Computed values

Compound; Symmetry; Functional; Remark; ΔE_mix vs. P6/mmm TiZr8 and P6/mmm TiHf8 [meV per atom]
TiHfZr7; P-6m2; BLYP; doubtful: it includes the strain energy of another functional's geometry; -12.97